First-principles data

- AgAlTe2 (space group I-42d): r2SCAN+rVV10 shifted to the HSE06 gap calculated energy difference ΔE (absorption onset minus band gap) 0.18 eV, energy at which direct absorption first reaches 10 per micrometre 3.02 eV, linear absorption coefficient (direct transitions, 589 nm) 0.00 per μm, ideal solar conversion efficiency of a 0.5 micron thick PV cell without phonon-assisted absorption 16.2 %
- Sr2HgSbP (space group Cmc2_1, No. 36): r2SCAN+rVV10 shifted to the HSE06 gap calculated energy difference ΔE (absorption onset minus band gap) 0.17 eV, energy at which direct absorption first reaches 10 per micrometre 2.00 eV, linear absorption coefficient (direct transitions, 589 nm) 12 per μm, ideal solar conversion efficiency of a 0.5 micron thick PV cell without phonon-assisted absorption 13.6 %
- Tm2SiI2 (space group R-3m): r2SCAN+rVV10 shifted to the HSE06 gap (remark: 4f levels left out) calculated energy difference ΔE (absorption onset minus band gap) 0.51 eV, energy at which direct absorption first reaches 10 per micrometre 0.94 eV, linear absorption coefficient (direct transitions, 589 nm) 37 per μm, ideal solar conversion efficiency of a 0.5 micron thick PV cell without phonon-assisted absorption 7.3 %
- CuAuSe2S2 (space group P2_1/m, No. 11): r2SCAN shifted to the HSE06 gap calculated energy difference ΔE (absorption onset minus band gap) 0.55 eV, energy at which direct absorption first reaches 10 per micrometre 1.70 eV, linear absorption coefficient (direct transitions, 589 nm) 55 per μm, ideal solar conversion efficiency of a 0.5 micron thick PV cell without phonon-assisted absorption 13.1 %
- C18H14Cl4CuN4O10 (space group P-1): r2SCAN+rVV10 shifted to the HSE06 gap calculated energy difference ΔE (absorption onset minus band gap) 0.11 eV, energy at which direct absorption first reaches 10 per micrometre 2.86 eV, linear absorption coefficient (direct transitions, 589 nm) 0.038 per μm, ideal solar conversion efficiency of a 0.5 micron thick PV cell without phonon-assisted absorption 16.4 %
- Cs2Li2NpTe4 (space group C2/m, No. 12): r2SCAN+rVV10 shifted to the HSE06 gap calculated energy difference ΔE (absorption onset minus band gap) 0.19 eV, energy at which direct absorption first reaches 10 per micrometre 1.93 eV, linear absorption coefficient (direct transitions, 589 nm) 12 per μm, ideal solar conversion efficiency of a 0.5 micron thick PV cell without phonon-assisted absorption 27.0 %
- BaAuSeF (space group Cmme, No. 67): r2SCAN shifted to the HSE06 gap calculated energy difference ΔE (absorption onset minus band gap) 0.03 eV, energy at which direct absorption first reaches 10 per micrometre 3.41 eV, linear absorption coefficient (direct transitions, 589 nm) 0.00 per μm, ideal solar conversion efficiency of a 0.5 micron thick PV cell without phonon-assisted absorption 13.4 %
- KAuCl4 (space group P2_1/c, No. 14): r2SCAN+rVV10 shifted to the HSE06 gap calculated energy difference ΔE (absorption onset minus band gap) 0.45 eV, energy at which direct absorption first reaches 10 per micrometre 3.40 eV, linear absorption coefficient (direct transitions, 589 nm) 0.00 per μm, ideal solar conversion efficiency of a 0.5 micron thick PV cell without phonon-assisted absorption 4.6 %
- TlCuMnSe2 (space group I-4m2, No. 119): r2SCAN shifted to the HSE06 gap calculated energy difference ΔE (absorption onset minus band gap) 0.17 eV, energy at which direct absorption first reaches 10 per micrometre 2.40 eV, linear absorption coefficient (direct transitions, 589 nm) 1.6 per μm, ideal solar conversion efficiency of a 0.5 micron thick PV cell without phonon-assisted absorption 19.8 %
- Rb2Na2ZrTe4 (space group C222, No. 21): r2SCAN+rVV10 shifted to the HSE06 gap calculated energy difference ΔE (absorption onset minus band gap) 0.20 eV, energy at which direct absorption first reaches 10 per micrometre 3.08 eV, linear absorption coefficient (direct transitions, 589 nm) 0.00 per μm, ideal solar conversion efficiency of a 0.5 micron thick PV cell without phonon-assisted absorption 11.5 %
- AgPaSe3 (space group C2/m): r2SCAN+rVV10 shifted to the HSE06 gap calculated energy difference ΔE (absorption onset minus band gap) 0.01 eV, energy at which direct absorption first reaches 10 per micrometre 1.94 eV, linear absorption coefficient (direct transitions, 589 nm) 17 per μm, ideal solar conversion efficiency of a 0.5 micron thick PV cell without phonon-assisted absorption 27.1 %
- ZnIn2Te3Se (space group P1): r2SCAN+rVV10 shifted to the HSE06 gap calculated energy difference ΔE (absorption onset minus band gap) 0.07 eV, energy at which direct absorption first reaches 10 per micrometre 2.49 eV, linear absorption coefficient (direct transitions, 589 nm) 3.9 per μm, ideal solar conversion efficiency of a 0.5 micron thick PV cell without phonon-assisted absorption 26.7 %
- Sb16Se21S3 (space group P-1): r2SCAN+rVV10 shifted to the HSE06 gap calculated energy difference ΔE (absorption onset minus band gap) 0.13 eV, energy at which direct absorption first reaches 10 per micrometre 1.92 eV, linear absorption coefficient (direct transitions, 589 nm) 20 per μm, ideal solar conversion efficiency of a 0.5 micron thick PV cell without phonon-assisted absorption 27.8 %
- K2CuAs (space group Cmcm): r2SCAN+rVV10 shifted to the HSE06 gap calculated energy difference ΔE (absorption onset minus band gap) 0.40 eV, energy at which direct absorption first reaches 10 per micrometre 2.59 eV, linear absorption coefficient (direct transitions, 589 nm) 0.39 per μm, ideal solar conversion efficiency of a 0.5 micron thick PV cell without phonon-assisted absorption 15.6 %
- Cu3VTe2S2 (space group Cmm2, No. 35): r2SCAN shifted to the HSE06 gap calculated energy difference ΔE (absorption onset minus band gap) 0.51 eV, energy at which direct absorption first reaches 10 per micrometre 2.03 eV, linear absorption coefficient (direct transitions, 589 nm) 20 per μm, ideal solar conversion efficiency of a 0.5 micron thick PV cell without phonon-assisted absorption 18.2 %
- SrYCuTeSe2 (space group Cmcm, No. 63): r2SCAN+rVV10 shifted to the HSE06 gap calculated energy difference ΔE (absorption onset minus band gap) 0.93 eV, energy at which direct absorption first reaches 10 per micrometre 3.21 eV, linear absorption coefficient (direct transitions, 589 nm) 0.45 per μm, ideal solar conversion efficiency of a 0.5 micron thick PV cell without phonon-assisted absorption 12.3 %
- Li3ReO4 (space group P2/c, No. 13): r2SCAN shifted to the HSE06 gap calculated energy difference ΔE (absorption onset minus band gap) 0.22 eV, energy at which direct absorption first reaches 10 per micrometre 2.32 eV, linear absorption coefficient (direct transitions, 589 nm) 1.3 per μm, ideal solar conversion efficiency of a 0.5 micron thick PV cell without phonon-assisted absorption 24.1 %
- Se (space group C2/m, No. 12): r2SCAN+rVV10 shifted to the HSE06 gap calculated energy difference ΔE (absorption onset minus band gap) 0.32 eV, energy at which direct absorption first reaches 10 per micrometre 1.24 eV, linear absorption coefficient (direct transitions, 589 nm) 67 per μm, ideal solar conversion efficiency of a 0.5 micron thick PV cell without phonon-assisted absorption 21.3 %
- monoclinic Pr2SiO4Te: r2SCAN shifted to the HSE06 gap (remark: 4f levels left out) calculated energy difference ΔE (absorption onset minus band gap) 0.66 eV, energy at which direct absorption first reaches 10 per micrometre 3.58 eV, linear absorption coefficient (direct transitions, 589 nm) 0.00 per μm, ideal solar conversion efficiency of a 0.5 micron thick PV cell without phonon-assisted absorption 2.8 %
- HoUSe4 (space group C2/m, No. 12): r2SCAN+rVV10 shifted to the HSE06 gap (remark: 4f levels left out) calculated energy difference ΔE (absorption onset minus band gap) 0.15 eV, energy at which direct absorption first reaches 10 per micrometre 2.28 eV, linear absorption coefficient (direct transitions, 589 nm) 4.7 per μm, ideal solar conversion efficiency of a 0.5 micron thick PV cell without phonon-assisted absorption 23.6 %
- AcTeF (space group P6_3/mmc, No. 194): r2SCAN+rVV10 shifted to the HSE06 gap calculated energy difference ΔE (absorption onset minus band gap) 0.18 eV, energy at which direct absorption first reaches 10 per micrometre 3.34 eV, linear absorption coefficient (direct transitions, 589 nm) 0.50 per μm, ideal solar conversion efficiency of a 0.5 micron thick PV cell without phonon-assisted absorption 16.6 %
- Sr2CdAsP (space group Cmc2_1, No. 36): r2SCAN+rVV10 shifted to the HSE06 gap calculated energy difference ΔE (absorption onset minus band gap) 0.23 eV, energy at which direct absorption first reaches 10 per micrometre 2.42 eV, linear absorption coefficient (direct transitions, 589 nm) 4.3 per μm, ideal solar conversion efficiency of a 0.5 micron thick PV cell without phonon-assisted absorption 25.7 %
- Fr3PtO4 (space group I4/mmm, No. 139): r2SCAN shifted to the HSE06 gap calculated energy difference ΔE (absorption onset minus band gap) 0.07 eV, energy at which direct absorption first reaches 10 per micrometre 2.31 eV, linear absorption coefficient (direct transitions, 589 nm) 2.3 per μm, ideal solar conversion efficiency of a 0.5 micron thick PV cell without phonon-assisted absorption 18.8 %
- RbY5Se8 (space group C2/m, No. 12): r2SCAN+rVV10 shifted to the HSE06 gap calculated energy difference ΔE (absorption onset minus band gap) 0.31 eV, energy at which direct absorption first reaches 10 per micrometre 3.36 eV, linear absorption coefficient (direct transitions, 589 nm) 0.00 per μm, ideal solar conversion efficiency of a 0.5 micron thick PV cell without phonon-assisted absorption 6.1 %